DFT results

Co7PdNi2 [P3m1] by SevenNet-0 (machine-learned potential) -> shear modulus (Hill average) 63.66 GPa, Young's modulus (Hill average) 169.9 GPa, elastic constant C11 256.1 GPa, elastic constant C12 148.1 GPa, elastic constant C13 98.27 GPa, elastic constant C33 337.0 GPa
WTiSiC₃ [P3m1] by PET-OMat-S (machine-learned potential) -> shear modulus (Hill average) 58.23 GPa, Young's modulus (Hill average) 158.6 GPa, elastic constant C11 295.1 GPa, elastic constant C12 130.3 GPa, elastic constant C13 123.8 GPa, elastic constant C33 382.4 GPa
CdAlInO₄ [Imma] by r2SCAN -> shear modulus (Hill average) 62.00 GPa, Young's modulus (Hill average) 165.1 GPa, energy of mixing from CdIn2O4 and CdAl2O4 in the Fd-3m structure 33.87 meV/atom, Poisson's ratio (Hill average) 0.331, longitudinal speed of sound in a polycrystal 6.272 km/s, transverse speed of sound in a polycrystal 3.150 km/s
LiNbO3-type ZnTiO₃ [R3c] by PBEsol -> shear modulus (Hill average) 75.49 GPa, Young's modulus (Hill average) 200.6 GPa, elastic constant C11 331.9 GPa, elastic constant C12 171.2 GPa, elastic constant C13 127.5 GPa, elastic constant C33 262.6 GPa
TiNi₂ [P6₃/mmc] by PET-OMat-S (machine-learned potential) -> shear modulus (Hill average) 64.26 GPa, Young's modulus (Hill average) 172.6 GPa, elastic constant C11 300.1 GPa, elastic constant C12 125.4 GPa, elastic constant C13 120.4 GPa, elastic constant C33 312.6 GPa
FeCo₃Pd₂ [P3̄m1] by EAM (force field) -> shear modulus (Hill average) 57.31 GPa, Young's modulus (Hill average) 154.8 GPa, elastic constant C11 270.0 GPa, elastic constant C12 132.9 GPa, elastic constant C13 113.9 GPa, elastic constant C33 293.0 GPa
Zn₃NiO₄ [Cmmm] by PBEsol (remark: not the ground state) -> shear modulus (Hill average) 69.21 GPa, Young's modulus (Hill average) 185.6 GPa, highest zone-centre vibration of the computed cell 509.6 cm⁻¹, largest spin moment on one atom 1.544 μB, Poisson's ratio (Hill average) 0.341, longitudinal speed of sound in a polycrystal 6.412 km/s
BaRhIrSn₂ [P4/nmm] by SevenNet-0 (machine-learned potential) -> shear modulus (Hill average) 13.52 GPa, Young's modulus (Hill average) 38.58 GPa, elastic constant C11 121.2 GPa, elastic constant C12 63.43 GPa, elastic constant C13 79.36 GPa, elastic constant C33 106.8 GPa